Simulation summary

Crystal & Symmetry & System & Method & Remark & Formation energy from the elements [eV/atom] & observed \\
\hline
tetragonal Ni$_2$AuSn & P4/mmm & - & DFT-r2SCAN & - & 0.0 & - \\
rhombohedral Al$_6$O & R-3m & - & DFT-r2SCAN & - & -0.5 & - \\
In8PAs7 & Pm & - & DFT-PBE & - & -0.2 & - \\
SrAl2ZrO6 & R32 & - & SCAN & doubtful: it includes the strain energy of another functional's geometry & -3.4 & - \\
orthorhombic YNbPt$_2$ & Amm2 & - & SevenNet-0 (machine-learned potential) & - & -0.9 & - \\
monoclinic CoPtGe$_2$ & P2$_1$ & - & DFT-r2SCAN & doubtful: it includes the strain energy of another functional's geometry & -0.1 & - \\
CoCu5 & P4/mmm & - & DFT-PBE & - & 0.1 & - \\
trigonal CrTiNbN$_3$ & P-3m1 & P-3m1 site ordering, fraction of unlike pairs = 0% & TPSS & doubtful: it includes the strain energy of another functional's geometry & -1.0 & - \\
monoclinic Ca$_3$HoMn$_4$O$_{12}$ & Pm & - & PBE+U & - & -2.7 & - \\
δ-vanadium nitride & - & - & rSCAN & doubtful: it includes the strain energy of another functional's geometry & -1.2 & formation enthalpy = -217.3 kJ/mol, or -1.126 eV/atom (B1) \\
monoclinic NbSnBi & Cc & - & PET-OMat-S (machine-learned potential) & - & 0.0 & - \\
GaB3N3P & Pmm2 & - & MACE-MPA-0+D3(BJ) (machine-learned potential) & - & -0.4 & - \\
Ti2AlC MAX phase & P63/mmc & - & PET-OMAD-S (machine-learned potential) & - & -0.8 & - \\
Hf$_3$S$_5$Te & - & ultrathin sheet & DFT-PBEsol & doubtful: it includes the strain energy of another functional's geometry & -1.5 & - \\
tetragonal Li$_4$Fe$_4$As$_3$Bi & P4mm & - & DFT-PBE & doubtful: it includes the strain energy of another functional's geometry & -0.3 & - \\
monoclinic ordered In$_{0.5}$Ga$_{0.5}$Sb & Cm & - & PET-MAD-S 1.6 (machine-learned potential) & - & -0.2 & - \\